DFT results

Calculations on rock-salt zirconium nitride (space group Fm$\bar{3}$m) with PBEsol yield a compression modulus of 270 GPa. Experiment gives it a bulk modulus of 249 GPa (cubic rocksalt). Calculations on LiRaN (space group P2$_{1}$3) with r2SCAN+rVV10 yield a compression modulus of 43 GPa. Calculations on K2LaMoO5 (space group Pnma) with r2SCAN yield a compression modulus of 75 GPa. Calculations on Ti$_{3}$Po$_{2}$O$_{10}$ (space group C2/c) with r2SCAN yield a compression modulus of 139 GPa. Calculations on Rb$_{4}$Cu$_{2}$HgO$_{4}$ (space group C2/m) with r2SCAN+U yield a compression modulus of 28 GPa. Calculations on BaMg(TeO3)2 (space group Pnma) with r2SCAN yield a compression modulus of 27 GPa. Calculations on Sc$_{4}$MgAg$_{3}$ (space group Pmmm) with r2SCAN yield a compression modulus of 77 GPa. Calculations on Hg$_{2}$CdZnS$_{4}$ (space group I$\bar{4}$) with r2SCAN+rVV10 yield a compression modulus of 67 GPa. Calculations on In$_{2}$TaW$_{3}$O$_{12}$ (space group Pn$\bar{3}$m) with r2SCAN+rVV10 yield a compression modulus of 235 GPa. Calculations on HgNiMn$_{2}$O$_{6}$ (space group R3) with r2SCAN+U yield a compression modulus of 169 GPa. With r2SCAN+rVV10, we obtain for Zr2S3 (space group R-3m) a compression modulus of 50 GPa. With r2SCAN+rVV10, we obtain for AgBS$_{2}$ (space group R3c) a compression modulus of 37 GPa. With r2SCAN, we obtain for NaMo2O4 (space group P-1) a compression modulus of 105 GPa. With r2SCAN+rVV10, we obtain for In$_{6}$AsP$_{5}$ (space group P31m) a compression modulus of 69 GPa. With r2SCAN, we obtain for Bi$_{2}$Ta$_{3}$S$_{6}$ (space group P6$_{3}$/mcm) a compression modulus of 76 GPa. Calculations on CaIn2P2 (space group P63/mmc) with r2SCAN+rVV10 yield a compression modulus of 62 GPa. With r2SCAN+rVV10, we obtain for Ga$_{7}$AlSb$_{4}$As$_{4}$ (space group Pm) a compression modulus of 64 GPa. Calculations on Sc$_{2}$VC$_{2}$ (space group P$\bar{3}$m1) with r2SCAN yield a compression modulus of 125 GPa. Calculations on Ca$_{3}$La$_{3}$In$_{2}$ (space group R$\bar{3}$m) with r2SCAN yield a compression modulus of 33 GPa. Calculations on Ta$_{4}$Ru$_{3}$ (space group R$\bar{3}$m) with PBEsol yield a compression modulus of 253 GPa. Calculations on TlPb$_{3}$Cu$_{2}$GaSiO$_{8}$ (space group P$\bar{1}$) with r2SCAN+U yield a compression modulus of 19 GPa. Calculations on HfSnGeO$_{6}$ (space group Pna2$_{1}$) with r2SCAN yield a compression modulus of 193 GPa. Calculations on AuSbS2 (space group P21/c) with r2SCAN yield a compression modulus of 20 GPa. Calculations on VAg$_{4}$Au$_{4}$ (space group I4/mmm) with r2SCAN yield a compression modulus of 122 GPa. Calculations on CsRbKSb (space group F$\bar{4}$3m) with r2SCAN+rVV10 yield a compression modulus of 15 GPa. Calculations on LiMo2O6 (space group R3) with r2SCAN+rVV10 yield a compression modulus of 114 GPa. Calculations on W4B4Se11S (space group P-3m1) with r2SCAN+rVV10 yield a compression modulus of 52 GPa. Calculations on Ni$_{11}$O$_{12}$ (space group P$\bar{3}$m1) with r2SCAN+U yield a compression modulus of 196 GPa. With r2SCAN, we obtain for MgGe(BO$_{3}$)$_{2}$ (space group R$\bar{3}$) a compression modulus of 168 GPa. With r2SCAN+D4, we obtain for Ac$_{2}$HPO$_{2}$ (space group Cm) a compression modulus of 87 GPa. Calculations on LiCu$_{2}$Mn$_{6}$Te$_{9}$ (space group Pmmn) with r2SCAN yield a compression modulus of 14 GPa. With r2SCAN, we obtain for CaPrSe$_{2}$ (space group P4/mmm) a compression modulus of 65 GPa.